Computed values

| Crystal | Symmetry | Case | Functional | Remark | Result |
|---|---|---|---|---|---|
| Si | - | complex formed by Pt on a lattice site and Bi on a lattice site (Pt_Si–Bi_Si), spin state with total moment 1 μB for defect charge 0 and 0 μB for defect charge -1, metastable form of the defect at charge -1 | HSE06 hybrid DFT | the spin is unsure; such energies were too low in their lab check | vertical optical emission energy, conduction band to defect, charge 0 before capture 0.19 eV; E_opt (vertical), electron photoionization to the conduction band from charge -1 0.34 eV; vertical emission energy for radiative capture of a hole by the defect in charge state -1 0.80 eV; vertical valence-band-to-defect transition energy, initial charge 0 0.95 eV |
| α-cristobalite SiO2(101) with 4.9 single silanols per nm² | - | O atom (in CHCoO2; bonded to C and Co; one of 2 alike) of the adsorbed product of the step O-Co(C5H5)* + HCOOH → O-Co(O2CH)* + CpH (earlier: CoCp2 binds at O-H and loses Cp as CpH), coverage 0.61 per nm² | r²SCAN ΔSCF on r²SCAN+rVV10 geometries | its lab check passed, but had no case like this; the product may have lower forms | O 1s binding energy (referenced to the vacuum level of the adsorbate-free surface, calibrated to one measured line) 538.11 eV; O 1s relative binding energy (substrate line set to zero) 0.13 eV; initial-state part of BE(O 1s) − BE(substrate O 1s) 0.15 eV; final-state contribution to the O 1s core-level shift relative to the substrate peak -0.02 eV |
| W | Im-3m | randomly distributed Ti_W substitutional defects, c = 12.0/100 per lattice site | r²SCAN on PBEsol geometries | - | N(E_F) 0.37 states/(eV atom) |
| the reaction IrCp(CO)2* + O* → Ir(CO)2* + cyclo[CH(O)CHCHCHCH]* on Ir(211) precovered with 7.7 O per nm² | - | 1.82 nm² cell | harmonic transition-state theory on rev-vdW-DF2 | this method missed its lab check on clean surfaces' barriers; an adsorbed state may be short-lived; a lower path, on which other bonds change too, may exist; only an estimate, as no saddle converged; may be too fast, as any rise to the separated fragments isn't counted | log10 of the forward rate constant in s⁻¹ at 200 °C, per site at unit coverages -12.7; log10 of the forward rate constant in s⁻¹ at 300 °C, per site at unit coverages -8.1; log10 of the forward rate constant in s⁻¹ at 400 °C, per site at unit coverages -4.9 |
| adsorbed Al(CH3)3 on NiAl(110) (mixed Al/Ni termination, PF3 precoverage 3.2 nm⁻²) | - | surface cell area 0.94 nm² | r²SCAN+rVV10//rev-vdW-DF2 | the same calculation in rev-vdW-DF2 missed its lab check on clean surfaces; it may split as it lands | adsorption energy, with more negative values meaning stronger binding -0.75 eV; adsorption energy difference from the bare surface (positive if weaker) 0.34 eV |
| adsorbed acacH (enol) on the bare IrO2(110) surface | - | coverage 0.83 per nm², reacted: split into C5H7O2 (on Ir) and H (on O), 1 C-H bond opened | rev-vdW-DF2 | the same calculation in r2SCAN+rVV10 missed its lab check; the thin slab distorts; other products may be lower | reaction energy for chemisorption from the gas, with reaction at the surface (negative = exothermic) -3.84 eV |
| SiO2 on the polar faces of 4H-SiC (model 3) | - | Si atom (bonded to 2 O at 1.64 to 1.67 Å, 1 C at 1.94 Å and 1 Si at 2.50 Å; 1.4 Å from the defect's centre; 1.3 Å into the amorphous SiO2 from the interface at the C face (000-1) of 4H-SiC) at an O vacancy (charge 0; 1.7 Å into the amorphous SiO2 from the interface at the C face (000-1) of 4H-SiC) in a stack | HSE06 hybrid DFT | one small model of the interface | ground-state intrinsic atomic orbital (IAO) charge on the silicon atom 1.21 e |
| a-Al2O3 (7.2 OH/nm²) | - | surface Al atom (bonded to 4 O, and to N of the adsorbate; 1.7 Å below the adsorbate-free surface's top heavy atom) beside intact adsorbed Zr(NEtMe)4, areal coverage of 0.45 per square nanometer | r²SCAN on r²SCAN+rVV10 geometries | one small patch, and a learned potential made the glass; the surface is metastable, as it has a lower form; at best metastable, as a reacted form is lower; a bond of the surface opens | Q_Bader of Al (ground state) 2.50 e; Q_Bader of Al (final state, incl. core-hole charge) 2.89 e |
| monoclinic HfO2 | P21/c | C on O's site next to a vacancy of O, on the O site with 4 Hf neighbours at a mean 2.20 Å and the O site with 3 Hf neighbours at a mean 2.08 Å, net spin 1 μB at charge +3 and 0 μB at charge +2, in a metastable form at charge +3 | DD-r²SCAN | it has rearranged away from the named sites; one charge is never the lowest (negative U); the host also self-traps holes; such values missed their lab check | vertical emission energy for radiative capture of a hole by the defect in charge state +2 1.47 eV; vertical valence-band-to-defect transition energy, initial charge +3 3.58 eV |
| Si–O bond cleavage in Si(OSiH3)(OH)2-OH (a cluster model of SiO2) by aqueous F⁻ in the presence of NH4⁺ | - | 3 more waters included explicitly, 1 mol dm⁻³ etchant with its components already associated, proceeds associatively | B3LYP-D4/C-PCM | this method missed its lab check | ΔG(lower → upper point) at T = 25 °C using the barrier-determining pair from ωB97M-V 63.1 kJ mol⁻¹ |
| O–O bond breaking (O2* → 2 O*) on Rh(211) at an acac precoverage of 1.7 per nm² | - | 1.78 nm² cell, acac: acetylacetonate | harmonic transition-state theory on optB88-vdW//rev-vdW-DF2 | the same calculation in rev-vdW-DF2 missed its lab check on clean surfaces' barriers | log10 of the reverse rate coefficient in s⁻¹ per surface site at 300 °C, for unit coverages of the reacting species -9.7 |
| the reaction C2H6* → C2H5* + H* on Si/Ti-terminated C54-TiSi2(131) (axes a < b < c) | - | - | harmonic transition-state theory on rev-vdW-DF2 | this method missed its lab check on barriers; the barrier may be too low, as DFT didn't follow the whole path | log10 k_fwd (s⁻¹) at 200 °C 3.9; log10 k_fwd (s⁻¹) at 300 °C 5.3; log10 k_fwd (s⁻¹) at 400 °C 6.2; log10 of the reverse rate coefficient in s⁻¹ per surface site at 300 °C, for unit coverages of the reacting species 8.0; log10 of the reaction probability per gas-surface collision at 300 °C -4.9 |
| ordered Hf0.5Zr0.5O2 | Pc | complex formed by a Ta dopant on a Hf site and a Sc dopant on a Hf site (Ta_Hf–Sc_Hf), polar orthorhombic phase, Hf and Zr in alternate (001) planes, charge -1, spin 1/2, about C1 symmetry, nucleus: Zr with 7 O at 2.04 to 2.26 Å, 3.44 Å from the atom with the most spin | r²SCAN on HSE06 geometries | hardly checked against measurements for such a metal; the isotropic part is numerically unsure by about 3 MHz; the isotropic part lacks core polarization; in a test radical the isotropic part was over 25% off the all-electron value | isotropic component of the ⁹¹Zr hyperfine tensor -6.48 MHz |
| Al(N(CH3)2)2Cp adsorbed on Al/Cu-terminated θ-CuAl2(101) | - | - | detailed balance with unit sticking on optB88-vdW//rev-vdW-DF2 | the same calculation in rev-vdW-DF2 missed its lab check on binding energies; the surface itself rearranges | common logarithm of the desorption rate coefficient k_des in s⁻¹ at 200 °C -4.1; common logarithm of the desorption rate coefficient k_des in s⁻¹ at 300 °C 0.2; common logarithm of the desorption rate coefficient k_des in s⁻¹ at 400 °C 3.2 |
| 4H-SiC | - | Ir dopant on a Si site (Ir_Si), 4H polytype, charge -2, spin 3/2, on the hexagonal site of Si, about C3v symmetry, nucleus: Si with 4 C at 1.83 to 1.90 Å, 3.07 Å from the atom with the most spin, mean of 6 alike | HSE06 hybrid DFT | the isotropic part lacks core polarization | isotropic hyperfine interaction with the ²⁹Si nucleus -5.15 MHz; anisotropic HF interaction constant b for ²⁹Si (defined by A∥ = a + 2b) -0.21 MHz |
| amorphous In-Ga-Zn oxide (In:Ga:Zn = 10:1:1) | - | O atom (neighbours In at 2.11 Å (which has 5 O), In at 2.15 Å (6 O), In at 2.23 Å (4 O), In at 2.38 Å (6 O); 1.89 Å from the defect) at an O vacancy (charge 0; the missing O was bonded to 3 In; nearest metals In at 2.1 Å, In at 2.2 Å, In at 2.8 Å, In at 3.6 Å and In at 3.6 Å), 1 eV broadening, energy scale calibrated to ZnO's measured peak | r²SCAN with half a core hole | such values missed their lab check; a learned potential made the glass; it may ionize in a larger cell; includes a lasting rearrangement of the glass | O K-edge onset energy (σ = 0.25 Mb) 530.58 eV; centroid energy of the O K-edge absorption spectrum between 528 and 548 eV 538.38 eV; O K-edge XANES peak energy (peak 1 of 2) 533.2 eV; O K-edge XAS peak position (peak 2 of 2) 538.7 eV |
| bare Co(0001) facet | - | reaction SiCl4 → SiCl3* + Cl* (dissociative adsorption), 0.84 nm² surface cell | transition-state theory on RPBE//r²SCAN+rVV10 | r2SCAN+rVV10 missed its lab check on barriers | log₁₀ of the rate of crossing the barrier from the gas, per free site, in s⁻¹, at p = 1 Torr and T = 100 °C -17.8; log₁₀ of the rate of crossing the barrier from the gas, per free site, in s⁻¹, at p = 1 Torr and T = 200 °C -13.6; log₁₀ of the rate of crossing the barrier from the gas, per free site, in s⁻¹, at p = 1 Torr and T = 300 °C -10.8; log₁₀ of the rate of crossing the barrier from the gas, per free site, in s⁻¹, at p = 1 Torr and T = 400 °C -8.9 |
| (111)B-oriented InAs with a clean 2×2 surface | - | neutral P atom on As's site, 1.92 nm² surface cell | RPBE//r²SCAN+rVV10 | r2SCAN+rVV10 missed its lab check | segregation energy from the fifth atomic layer to an adatom's place (negative if favourable) 0.20 eV; segregation energy to an adatom-bearing site of the outermost atomic layer from the fifth (negative values favor segregation) 0.01 eV; ΔE_seg, 5th atomic layer → threefold outermost-layer site (< 0 if favourable) 0.17 eV; fifth-to-third atomic layer segregation energy ΔE_seg (negative when energetically favored) -0.07 eV |
| amorphous multicomponent oxide with In, Ga and Zn cations in a mole ratio of 3:2:1 | - | Zn atom (neighbours O at 1.93, 1.95, 2.00 and 2.02 Å; nearest metal Ga at 3.14 Å), defect-free quenched configuration #7 | LAK ΔSCF on r²SCAN geometries | not checked against measurements; a learned potential made the glass | Zn 2p core-level shift (CLS) from the mean Zn binding energy in the pristine film 0.31 eV |
| reaction cyclo[CCCHCHCH]* → CHCHCHCC* on Al/Cu-terminated η2-CuAl(001) (axes b < c < a) | - | - | harmonic transition-state theory on RPBE//rev-vdW-DF2 | the surface itself rearranges | log10(k_−1/s⁻¹), reverse step, T = 300 °C 9.8 |
| amorphous ternary oxide containing indium and gallium in a mole ratio of 1 to 5 | - | Ga atom (bonded to 5 O; 1.99 Å from the defect) at an O vacancy (charge +2; the missing O was bonded to 3 Ga; nearest metals Ga at 1.9 Å, Ga at 1.9 Å, Ga at 2.0 Å, Ga at 3.5 Å and Ga at 3.6 Å) | r2SCAN meta-GGA | not checked against measurements; a learned potential made the glass; without the cell's charged background, about 0.2 eV higher per unit of positive charge; with the core hole its sign may differ | initial-state chemical shift of the Ga 1s binding energy from its mean in the defect-free film 0.09 eV; Ga 1s BE shift (initial state only, same atom, defective minus pristine) -0.04 eV |
| CdTe | F-43m | cleavage fracture on (100) planes, fracture surfaces ending in Te and Cd layers respectively, originally 1.64 Å apart | PBEsol on rescaled r²SCAN geometries | not checked against measurements; may be of another magnetic state; may depend on the slab's thickness | unrelaxed cleavage energy (total for both faces) 2.29 J/m2 |
| cubic La2O3 | - | N in an interstitial position (N_i) | HSE06 hybrid DFT | - | shortest N–O bond length, q = +3 1.26 Å; shortest N–O bond length, q = +2 1.34 Å; shortest N–O bond length, q = 0 1.35 Å; shortest N–O bond length, q = -1 1.46 Å; shortest N–La bond length, q = -3 2.31 Å |
| amorphous Ga2O3 (a-Ga2O3) | - | O atom (bonded to 3 Ga at 1.86 to 2.03 Å), defect-free quenched configuration #6 | HSE06 on r²SCAN geometries | such values missed their lab check; a learned potential made the glass | ¹⁷O NMR quadrupolar coupling parameter C_Q 4.21 MHz |